According to DD-PBE0, O_i defect in amorphous In-Ga-Zn oxide, cation ratio In:Ga:Zn = 4:1:1 (where, in charge state 0, a peroxide bond joins an O bound to Zn (2.01 Å) and In (2.21, 2.65 Å) with an O bound to In (2.20, 2.26 Å), E_F at the conduction band bottom, referenced to half the energy of O₂) (remark: a learned potential made the glass; not checked against measurements, and a related check on crystals missed; a single hole may be bound too weakly; one site in one model; includes a lasting rearrangement of the glass) has an energy required to form the defect in charge state -1 of -0.01 eV. According to optB88-vdW//rev-vdW-DF2, the reaction ScSi(s) + SiHCl3(g) → ScCl3(s) + 2 Si(s) + 1/2 H2(g) (remark: not checked against measurements) has an electronic energy change of the reaction, ΔE of -3.19 eV, a ΔG at 200 °C with each gas at 1 bar of -2.60 eV, a ΔG at 300 °C with each gas at 1 bar of -2.48 eV and a ΔG at 400 °C with each gas at 1 bar of -2.37 eV. According to r2SCAN+rVV10, a Si dangling bond (Si_2O≡Si•) near the interface of the HfO₂/SiO₂ stack with Si(001) (model 2) (0.5 Å into the Si from interface 1, the upper (001) face of Si against SiO2, total charge 0, reaction: Si• + H2O → Si-OH + H) (remark: one path at one site in one model; the released atom ends up bonded, not free; not checked against measurements) has an E_TS − E_IS of 0.38 eV, a reverse barrier of 2.04 eV and an energy of reaction (final minus initial state) of -1.66 eV. At the RPBE level, a single Ta adatom on bare CoSi2(111), ending in a Si-Co-Si trilayer (remark: the same calculation in r2SCAN+rVV10 missed its lab check on metal adatoms) shows an E_ad, free-atom reference (negative for exothermic adsorption) of -7.509 eV.